Calculated properties

Crystal & Space group & Case & measured & Theory & Result \\
\hline
ZnTe & F-43m & As substituting for Zn, 1 in 27 & undoped ZnTe (zincblende, F-43m): band gap 2.28 eV (300 K) & HSE06 hybrid DFT & computed maximum bandgap in the neighbourhood of the Fermi energy 1.237 eV; maximum spin magnetic moment on a single atom 0.225 μ_B \\
monoclinic ZnSnGe$_{2}$O$_{7}$ & C2 & point defect Zn$_{Ge}^{0}$, 33-atom cell & - & HSE06 hybrid DFT & computed maximum bandgap in the neighbourhood of the Fermi energy 1.836 eV; computed energy separation between the highest filled and lowest empty states 1.836 eV; cell spin magnetic moment 2 μ_B; maximum spin magnetic moment on a single atom 0.827 μ_B \\
Ag2SbAlS4 & P1, no. 1 & neutral S vacancy (site 4 of 4), simulation box of 32 atoms & - & HSE06 hybrid DFT & computed maximum bandgap in the neighbourhood of the Fermi energy 1.794 eV; computed energy separation between the highest filled and lowest empty states 1.794 eV \\
trigonal Cd$_{4}$Zn$_{4}$SSe$_{7}$ & P3m1 & point defect F$_{i}^{0}$, 48-atom cell & - & r2SCAN+D3(BJ)-ATM & computed maximum bandgap in the neighbourhood of the Fermi energy 1.184 eV; computed energy separation between the highest filled and lowest empty states 0.000 eV \\